Q: What does r2SCAN on HSE06 geometries give for Au_Ge in germanium (at the measured lattice, charge -2, spin 1/2, about Cs symmetry, nucleus: Ge with 3 Ge at 2.41 to 2.46 Å and 1 Au at 2.42 Å, 3.89 Å from the atom with the most spin, mean of 2 alike) (remark: sensitive to the k-mesh; the isotropic part lacks core polarization)?
A: The isotropic ⁷³Ge hyperfine constant is -15.4 MHz and the ⁷³Ge dipolar hyperfine constant T (A∥ = a_iso + 2T) is -2.22 MHz.